DFT results

Formula & Space group & System & Functional & Remark & Result \\
\hline
Mg2C3 & C2/m & B substituting for C (5-fold site), 1 in 36 & r2SCAN+rVV10 & - & substitution energy 1.47 eV \\
CaLaGaSi & Amm2 & Ge substituting for Si, 1 in 7 & LDA & doubtful: it includes the strain energy of another functional's geometry & substitution energy -0.29 eV \\
Zn₂Hg₂SSe₃ & No. 8 & - & MACE-MPA-0 (machine-learned potential) & - & average volume per atom 26.2 Å³/atom \\
Ag2Cu5 & R-3m & - & PET-OMat-S (machine-learned potential) & - & enthalpy of formation 0.09 eV per atom \\
LaYAsSb & No. 160 & (112̄0) face, 8.6 Å slab & HSE12s & doubtful: it includes the strain energy of another functional's geometry & surface formation energy 1.10 J/m2 \\
SrAg₂Al₃ & No. 191 & gold atom occupying a silver lattice site, 1 in every 12 substituted & LDA & - & DOS within ~0.4 eV of EF 0.291 states/eV per atom \\
wolframite InTaO4 & P2/c & Ni substituting for In, 1 in 4 & HSE06 & - & calculated largest spacing between adjacent energy levels near the Fermi level 1.993 eV; calculated electronic gap between occupied and empty levels 1.993 eV; net spin magnetic moment per cell 3 μB; largest on-site spin moment 2.198 μB \\
Sr5Cu2O8 & I4/mmm & neutral Cu interstitial, 45-atom cell & HSE06 & - & calculated largest spacing between adjacent energy levels near the Fermi level 1.337 eV; calculated electronic gap between occupied and empty levels 1.337 eV; net spin magnetic moment per cell 1 μB; largest on-site spin moment 0.623 μB \\
CaFeNiSi2 & I-4m2 & - & PBEsol & without LO-TO splitting & maximum zone-center phonon frequency (no LO-TO splitting) 400 cm^-1 \\
SrY3Pd4 & Cm & - & optB88-vdW & doubtful: it includes the strain energy of another functional's geometry & mixing energy relative to YPd and SrPd in the Cmcm structure 36.26 meV atom⁻¹ \\
CaIrO₄ & No. 15 & - & MACE-MPA-0 (machine-learned potential) & - & enthalpy of formation -1.60 eV per atom \\
Ba₆Ga₅O & No. 167 & - & PBEsol & doubtful: the average over energy may be far from the value at the Fermi level itself, and can even change the other way & DOS within ~0.4 eV of EF 0.484 states/eV per atom \\
MgPb3S4 & R-3m & (11-20) surface, 4.0 Å film & PBEsol & - & electron affinity (EA) 2.80 eV \\
Mo₂As₃ & No. 11 & (001) face, 8.6 Å slab & TM & doubtful: it includes the strain energy of another functional's geometry & surface formation energy 1.67 J/m2 \\
Ba₆IrPtAu₂ & No. 146 & - & HSE06 & - & DOS within ~0.4 eV of EF 0.550 states/eV per atom \\
PtAu₁₅ & No. 187 & neutral gold vacancy defect (site 3 of 5), Au-rich case, periodic cell with 32 atoms & HSE06 & doubtful: it includes the strain energy of another functional's geometry & energy of formation 0.70 eV \\
RhPdCu₆ & No. 123 & - & SG4 & - & DOS within ~0.4 eV of EF 0.706 states/eV per atom \\
Li₄Ba₃Bi₄ & No. 12 & neutral barium interstitial, 33-atom host supercell, chemical potentials taken from the elemental phases & r2SCAN & - & energy of formation 0.72 eV \\
HfSnS₄ & - & phosphorus atom occupying a sulfur lattice site (next to 1 Hf and 2 Sn) in a sheet, 6.25% P-doped & TASK & doubtful & electron affinity (EA) 5.83 eV \\
Ta₂IrCo₂ & No. 127 & - & r2SCAN & - & enthalpy of formation -0.31 eV per atom \\
SrCa₂As₂ & No. 164 & magnesium atom occupying a calcium lattice site, 1 in every 12 substituted & HSE06 & - & substitution energy 0.72 eV \\
CaCl₂ (calcium dichloride) & - & (101)-oriented slab, ~14 Å thick, outermost Cl replaced by I & HISS & - & calculated lowest direct bandgap 5.312 eV \\
Sr₂AlNbO₆ (strontium aluminum niobate) & No. 225 & gallium atom occupying a niobium lattice site, 1 in every 4 substituted & r2SCAN+rVV10 & - & largest on-site spin moment 0.195 μB \\
La₃CrAlS₇ & No. 173 & chlorine atom occupying a sulfur lattice site (site 1 of 3), 1 in every 14 substituted & HSE06 & - & calculated largest spacing between adjacent energy levels near the Fermi level 0.376 eV; net spin magnetic moment per cell 9 μB; largest on-site spin moment 3.924 μB \\
Ti₃PdAl₂ & No. 65 & - & PBEsol & without LO-TO splitting & maximum zone-center phonon frequency (no LO-TO splitting) 343 cm^-1 \\
TaIrNi₄ & No. 216 & - & r2SCAN & - & DOS within ~0.4 eV of EF 1.004 states/eV per atom \\
MgCuAs & No. 62 & neutral magnesium vacancy defect (8-fold site), 48-atom host supercell, chemical potentials taken from the elemental phases & PBEsol & doubtful & energy of formation 0.95 eV \\
Li₃BiO₄ & No. 217 & - & PBEsol0 & - & calculated band gap Eg 3.59 eV \\
Hf₃GaC₂ & No. 194 & neutral gallium on the carbon site, 36-atom host supercell, chemical potentials taken from the elemental phases & HSE06 & doubtful: it includes the strain energy of another functional's geometry & energy of formation 4.78 eV \\
Ba₅Al₆ & No. 187 & lanthanum atom occupying a barium lattice site (16-fold site), 1 in every 15 substituted & PBEsol & - & DOS within ~0.4 eV of EF 0.693 states/eV per atom \\
NbMo3S4Se4 & P-6m2 & - & r2SCAN+D3(BJ) & - & enthalpy of formation -0.93 eV per atom \\
Cd₃ZnSe₂Te₂ & No. 38 & neutral zinc vacancy defect, 32-atom host supercell, chemical potentials taken from the elemental phases & r2SCAN & - & energy of formation 2.80 eV \\